Calculated properties

Formula; Symmetry; Case; Theory; Remark; Substitution energy [eV]
K2ScRuO6; Fm-3m; Lu substitutional on Sc, 1 out of 4; PET-OMAD-S (machine-learned potential); -; 2.37
MgSiO3 post-perovskite; Cmcm; Se substituting for Mg, 1 in 6; HSE06; -; 8.55
PtIn2; Fm-3m; Cd substituting for In, 1 in 16; PBEsol; -; 0.33
MgCd2STe2; P3m1; In substituting for Cd (next to 3 S and 1 Te), 1 in 8; PBEsol; -; 0.59
Ca2PtAu; Fm-3m; Y substitutional on Ca, 1 out of 16; PBEsol; -; -0.51
Nb2GaC MAX phase; -; S substitutional on C, 1 out of 8; r2SCAN; doubtful; 1.42
MgAuIn; F-43m; Ag substitutional on In, 1 out of 16; r2SCAN; doubtful; 0.71
BaYCuTe3; Cmcm; Br substitutional on Te (6-fold site), 1 out of 18; HSE06; doubtful: it includes the strain energy of another functional's geometry; 0.28
TaRuRhNi; Pmmm; Pt substitutional on Ru, 1 out of 8; optB86b-vdW; doubtful: it includes the strain energy of another functional's geometry; -0.94
VRh3; Pm-3m; Sn substitutional on vanadium, 1 out of 8; PBEsol; -; 0.29
Zn2BiSbO6; R-3; F substitutional on O, 1 out of 18; r2SCAN; -; 0.26
Y2Al3Si2; C2/m; Ta substitutional on Y, 1 out of 8; r2SCAN+SOC; doubtful: it includes the strain energy of another functional's geometry; 2.08
TiNbMo2; P4/mmm; Ag substitutional on Mo, 1 out of 16; r2SCAN+rVV10; doubtful; 0.32
TlCr3Se5; P-1; Mn substitutional on Cr (site 3 of 4), 1 out of 12; HSE06; -; 0.57
SrZrGeO5; C2/c; Sn substitutional on Zr, 1 out of 4; r2SCAN; -; 5.48
2H-NbSe2; P63/mmc; As substituting for Se, 1 in 16; r2SCAN; doubtful: it includes the strain energy of another functional's geometry; 1.66